First-principles data

We ran r²SCAN on Al4Ga4Mg (I4/mmm) and found that its free-carrier plasma frequency is 9.97 eV, its RMS Fermi velocity is 13.8 ×10⁵ m/s, its bulk resistivity × electron mean free path is 7.15 ×10⁻¹⁶ Ω m², its minimum unscreened plasma frequency is 9.56 eV, its max. plasma freq. is 10.74 eV and its ρλ along the most favorable axis is 6.28 ×10⁻¹⁶ Ω m². When AlIn2MgBa (I-4m2) is calculated with r²SCAN, the free-carrier plasma frequency is 3.92 eV, the RMS Fermi velocity is 7.17 ×10⁵ m/s, the bulk resistivity × electron mean free path is 24.4 ×10⁻¹⁶ Ω m², the minimum unscreened plasma frequency is 2.57 eV, the max. plasma freq. is 4.45 eV and the ρλ along the most favorable axis is 19.5 ×10⁻¹⁶ Ω m². When Pt3IrSc2Si4 (P-4m2) is calculated with r²SCAN, the free-carrier plasma frequency is 4.37 eV, the RMS Fermi velocity is 5.66 ×10⁵ m/s, the bulk resistivity × electron mean free path is 15.1 ×10⁻¹⁶ Ω m², the minimum unscreened plasma frequency is 4.27 eV, the max. plasma freq. is 4.57 eV and the ρλ along the most favorable axis is 14.7 ×10⁻¹⁶ Ω m². We ran r²SCAN+rVV10 on IrRhLa4Te2 (P2/m) and found that its free-carrier plasma frequency is 3.52 eV, its RMS Fermi velocity is 4.71 ×10⁵ m/s, its bulk resistivity × electron mean free path is 19.4 ×10⁻¹⁶ Ω m², its minimum unscreened plasma frequency is 3.35 eV, its max. plasma freq. is 3.74 eV and its ρλ along the most favorable axis is 16.5 ×10⁻¹⁶ Ω m². We ran r²SCAN on Fe3Co5 (Cmmm) and found that its free-carrier plasma frequency is 7.25 eV, its RMS Fermi velocity is 5.84 ×10⁵ m/s, its bulk resistivity × electron mean free path is 7.26 ×10⁻¹⁶ Ω m², its minimum unscreened plasma frequency is 7.07 eV, its max. plasma freq. is 7.34 eV and its ρλ along the most favorable axis is 6.80 ×10⁻¹⁶ Ω m². We ran r²SCAN on RuMoVTa (P4mm) and found that its free-carrier plasma frequency is 4.06 eV, its RMS Fermi velocity is 5.21 ×10⁵ m/s, its bulk resistivity × electron mean free path is 16.9 ×10⁻¹⁶ Ω m², its minimum unscreened plasma frequency is 3.90 eV, its max. plasma freq. is 4.14 eV and its ρλ along the most favorable axis is 16.9 ×10⁻¹⁶ Ω m². We ran r²SCAN on Al13Pt9Sr4 (P-6m2) and found that its free-carrier plasma frequency is 3.77 eV, its RMS Fermi velocity is 5.10 ×10⁵ m/s, its bulk resistivity × electron mean free path is 19.0 ×10⁻¹⁶ Ω m², its minimum unscreened plasma frequency is 2.25 eV, its max. plasma freq. is 5.69 eV and its ρλ along the most favorable axis is 8.73 ×10⁻¹⁶ Ω m². When LaCuGe (P-6m2) is calculated with r²SCAN, the free-carrier plasma frequency is 2.42 eV, the RMS Fermi velocity is 3.31 ×10⁵ m/s, the bulk resistivity × electron mean free path is 34.0 ×10⁻¹⁶ Ω m², the minimum unscreened plasma frequency is 1.76 eV, the max. plasma freq. is 2.69 eV and the ρλ along the most favorable axis is 31.0 ×10⁻¹⁶ Ω m². We ran r²SCAN on Ru4MnHf5 (P4/mmm) and found that its free-carrier plasma frequency is 4.08 eV, its RMS Fermi velocity is 5.87 ×10⁵ m/s, its bulk resistivity × electron mean free path is 20.6 ×10⁻¹⁶ Ω m², its minimum unscreened plasma frequency is 3.11 eV, its max. plasma freq. is 4.49 eV and its ρλ along the most favorable axis is 16.9 ×10⁻¹⁶ Ω m². When GaZn2Pt5 (Pbam) is calculated with r²SCAN, the free-carrier plasma frequency is 3.82 eV, the RMS Fermi velocity is 4.46 ×10⁵ m/s, the bulk resistivity × electron mean free path is 17.1 ×10⁻¹⁶ Ω m², the minimum unscreened plasma frequency is 3.44 eV, the max. plasma freq. is 4.26 eV and the ρλ along the most favorable axis is 15.0 ×10⁻¹⁶ Ω m². When Al2ZnIr2NiTi3 (Amm2) is calculated with r²SCAN, the free-carrier plasma frequency is 1.77 eV, the RMS Fermi velocity is 1.87 ×10⁵ m/s, the bulk resistivity × electron mean free path is 32.6 ×10⁻¹⁶ Ω m², the minimum unscreened plasma frequency is 1.50 eV, the max. plasma freq. is 2.19 eV and the ρλ along the most favorable axis is 21.1 ×10⁻¹⁶ Ω m². We ran r²SCAN on Ag5Hf (C2/m) and found that its free-carrier plasma frequency is 4.70 eV, its RMS Fermi velocity is 5.79 ×10⁵ m/s, its bulk resistivity × electron mean free path is 13.6 ×10⁻¹⁶ Ω m², its minimum unscreened plasma frequency is 4.03 eV, its max. plasma freq. is 5.53 eV and its ρλ along the most favorable axis is 10.2 ×10⁻¹⁶ Ω m². When Cr4GaZnS8 (F-43m) is calculated with r²SCAN, the free-carrier plasma frequency is 2.29 eV, the RMS Fermi velocity is 3.20 ×10⁵ m/s, the bulk resistivity × electron mean free path is 31.9 ×10⁻¹⁶ Ω m² and the spin polarization of the current is 23 %. When Al3CuY3 (C2/m) is calculated with r²SCAN, the free-carrier plasma frequency is 2.55 eV, the RMS Fermi velocity is 3.00 ×10⁵ m/s, the bulk resistivity × electron mean free path is 24.5 ×10⁻¹⁶ Ω m², the minimum unscreened plasma frequency is 1.85 eV, the max. plasma freq. is 3.11 eV and the ρλ along the most favorable axis is 16.8 ×10⁻¹⁶ Ω m². When Ir3AgO9 (P21/m) is calculated with r²SCAN, the free-carrier plasma frequency is 1.75 eV, the RMS Fermi velocity is 1.52 ×10⁵ m/s, the bulk resistivity × electron mean free path is 27.3 ×10⁻¹⁶ Ω m², the minimum unscreened plasma frequency is 1.04 eV, the max. plasma freq. is 2.04 eV and the ρλ along the most favorable axis is 20.9 ×10⁻¹⁶ Ω m². When Pb3Y (Pm-3m) is calculated with r²SCAN, the free-carrier plasma frequency is 6.94 eV, the RMS Fermi velocity is 9.39 ×10⁵ m/s and the bulk resistivity × electron mean free path is 10.2 ×10⁻¹⁶ Ω m². We ran r²SCAN on ZrFe4Ga8 (I4/mmm) and found that its free-carrier plasma frequency is 2.45 eV, its RMS Fermi velocity is 2.78 ×10⁵ m/s, its bulk resistivity × electron mean free path is 25.1 ×10⁻¹⁶ Ω m², its minimum unscreened plasma frequency is 2.21 eV, its max. plasma freq. is 2.56 eV and its ρλ along the most favorable axis is 23.7 ×10⁻¹⁶ Ω m². When Ta3InB2 (P63/mmc) is calculated with r²SCAN, the free-carrier plasma frequency is 3.12 eV, the RMS Fermi velocity is 4.14 ×10⁵ m/s, the bulk resistivity × electron mean free path is 25.2 ×10⁻¹⁶ Ω m², the minimum unscreened plasma frequency is 3.05 eV, the max. plasma freq. is 3.16 eV and the ρλ along the most favorable axis is 24.6 ×10⁻¹⁶ Ω m². When V2TaTe6 (C2/m) is calculated with r²SCAN+rVV10, the free-carrier plasma frequency is 1.53 eV, the RMS Fermi velocity is 2.46 ×10⁵ m/s, the bulk resistivity × electron mean free path is 58.3 ×10⁻¹⁶ Ω m², the minimum unscreened plasma frequency is 0.85 eV, the max. plasma freq. is 2.26 eV and the ρλ along the most favorable axis is 27.4 ×10⁻¹⁶ Ω m². We ran r²SCAN on Rh6Ca3As5 (Pmmn) and found that its free-carrier plasma frequency is 2.53 eV, its RMS Fermi velocity is 2.82 ×10⁵ m/s, its bulk resistivity × electron mean free path is 24.5 ×10⁻¹⁶ Ω m², its minimum unscreened plasma frequency is 1.70 eV, its max. plasma freq. is 3.01 eV and its ρλ along the most favorable axis is 17.7 ×10⁻¹⁶ Ω m². We ran r²SCAN+rVV10 on PaHBr2 (R3m) and found that its free-carrier plasma frequency is 0.30 eV, its RMS Fermi velocity is 1.36 ×10⁵ m/s, its bulk resistivity × electron mean free path is 795 ×10⁻¹⁶ Ω m², its minimum unscreened plasma frequency is 0.02 eV, its max. plasma freq. is 0.37 eV and its ρλ along the most favorable axis is 531 ×10⁻¹⁶ Ω m². We ran r²SCAN on Sc4PSe3 (Cmmm) and found that its free-carrier plasma frequency is 3.52 eV, its RMS Fermi velocity is 4.51 ×10⁵ m/s, its bulk resistivity × electron mean free path is 19.1 ×10⁻¹⁶ Ω m², its minimum unscreened plasma frequency is 3.19 eV, its max. plasma freq. is 3.68 eV and its ρλ along the most favorable axis is 17.4 ×10⁻¹⁶ Ω m². When RuZr6Br15 (Im-3m) is calculated with r²SCAN+rVV10, the free-carrier plasma frequency is 0.97 eV, the RMS Fermi velocity is 1.42 ×10⁵ m/s, the bulk resistivity × electron mean free path is 78.7 ×10⁻¹⁶ Ω m² and the spin polarization of the current is -94 %. We ran r²SCAN on Rh3Ir (P4/mmm) and found that its free-carrier plasma frequency is 9.06 eV, its RMS Fermi velocity is 6.24 ×10⁵ m/s, its bulk resistivity × electron mean free path is 3.97 ×10⁻¹⁶ Ω m², its minimum unscreened plasma frequency is 8.79 eV, its max. plasma freq. is 9.19 eV and its ρλ along the most favorable axis is 3.85 ×10⁻¹⁶ Ω m².